Calculations on LaCrO3 [Pnma] with r2SCAN meta-GGA (remark: not the ground state) yield a net spin moment of 0.60 Bohr magnetons per atom.
With TASK, we obtain for Fe3SnCd2 [P4/mmm] a net spin moment of 1.34 Bohr magnetons per atom.
With DFT (PBEsol), we obtain for Co2Ni9Pd [P4/mmm] a net spin moment of 0.83 Bohr magnetons per atom.
With OFR2, we obtain for FeCo3B4 [Pm] (-2.25% uniaxial strain along [010], other dimensions held) a net spin moment of 0.12 Bohr magnetons per atom.